DFT results

1. trigonal In6AsP5 in P31m, trigonal: PBEsol incompressibility 64 GPa
2. Pt3SeS5 in Cm, sheet, 1 layer: rVV10 harmonic average of the effective mass of holes over crystal directions 1.482 m0
3. tetragonal calcium platinum zinc silicide (Ca2Pt4ZnSi3) in P-4m2, tetragonal, neutral Pt vacancy (site 2 of 3), 40-atom host supercell, chemical potentials taken from the elemental phases: r2SCAN E_f 1.74 eV
4. (001)-oriented tetragonal ordered Ta0.8Nb0.2C surface in I4/m, tetragonal, 4.4 Å slab: r2SCAN average distance from each atom to its closest neighbor 2.141 Å, film thickness measured between the outermost atomic centers 2.345 Å, closest atom–atom distance 2.130 Å
5. (110)-oriented triclinic TiCsSeS2 surface in P-1, triclinic, 10.3 Å slab: LDA (remark: doubtful: it includes the strain energy of another functional's geometry) surface energy σ 0.76 J/m²
6. monoclinic lanthanum chromium carbide (La2Cr2C3) in C2/m, monoclinic, Fe substituting for Cr, 1 out of 8: r2SCAN+rVV10 near-Fermi-level density of states (DOS, window half-width ≈ 0.4 eV) 0.649 states/eV per atom
7. cubic lanthanum lithium antimonide (La3Li3Sb4) in I-43d, cubic: HSE06 calculated energy band gap 0.69 eV
8. gray As in R-3m, Pb substituting for As, under +2.4% of biaxial strain in the (0001) plane, 6.25% Pb: rev-vdW-DF2 a-axis length 3.907 Å, c-axis lattice parameter 10.60 Å, average of the 3 shortest interatomic distances from the doping site 2.811 Å, change in cell volume per atom 4.346 %